rev-vdW-DF2//r2SCAN+rVV10 gives the removal of one surface atom as Co(g) on CoSi2(111) with Si–Co–Si trilayer termination and 3.6 Br atoms nm⁻² adsorbed on the initially clean surface (periodic surface cell, 1.10 nm² in area) (remark: not checked against measurements; an upper bound) an E_rem, lowest value among the sites found, any ligands sourced from the surface of 6.40 eV.
RPBE//r2SCAN+rVV10 predicts that the removal of one surface atom as Si(g) on 4H-SiC(11-20), clean before adsorbing 29.8 O nm⁻² (periodic surface cell, 1.07 nm² in area) (remark: not checked against measurements; a rebuilt layer, which a real surface needn't reach; an upper bound) has an E_rem, lowest value among the sites found, any ligands sourced from the surface of 11.08 eV.
rev-vdW-DF2//r2SCAN+rVV10 gives the removal of one surface atom as AlF3(g) on initially bare α-Al2O3(0001), after adsorbing 7.3 HF per nm² (1.37 nm² cell) (remark: not checked against measurements; a rebuilt layer, which a real surface needn't reach; an upper bound) an E_rem, lowest value among the sites found, any ligands sourced from the surface of 3.67 eV.
r2SCAN+rVV10 gives the removal of one surface atom as GeO(g) on Ge(100)-(2×1), with one H on each dimer atom, after adsorbing 6.3 O per nm² (1.28 nm² cell) (remark: not checked against measurements; a rebuilt layer, which a real surface needn't reach; an upper bound) an E_rem, lowest value among the sites found, any ligands sourced from the surface of 3.94 eV.
RPBE//r2SCAN+rVV10 predicts that the removal of one surface atom as H2O(g) on rearranged m-ZrO2(001) slab with HBr adsorbed on the bare surface at an areal density of 11.2 nm⁻² (periodic surface cell, 1.07 nm² in area) (remark: not checked against measurements; a rebuilt layer, which a real surface needn't reach; an upper bound) has an E_rem, lowest value among the sites found, any ligands sourced from the surface of 0.60 eV.
r2SCAN+rVV10 predicts that the removal of one surface atom as Zr(g) on initially bare ZrN(100), after adsorbing 28.6 H per nm² (0.84 nm² cell) (remark: not checked against measurements; a rebuilt layer, which a real surface needn't reach; an upper bound) has an E_rem, lowest value among the sites found, any ligands sourced from the surface of 9.63 eV.
HSE06//r2SCAN+rVV10 gives the removal of one surface atom as H2O(g) on initially bare anatase TiO2(001), after adsorbing 1.6 HCl per nm² (1.28 nm² cell) (remark: not checked against measurements; a rebuilt layer, which a real surface needn't reach; an upper bound; the starting surface has a lower form) an E_rem, lowest value among the sites found, any ligands sourced from the surface of 2.01 eV.
RPBE//r2SCAN+rVV10 predicts that the removal of one surface atom as CH2(g) on diamond(100)-(2×1), with one H on each dimer atom, after adsorbing 3.0 HCl per nm² (1.01 nm² cell) (remark: not checked against measurements; a rebuilt layer, which a real surface needn't reach; an upper bound) has an E_rem, lowest value among the sites found, any ligands sourced from the surface of 5.01 eV.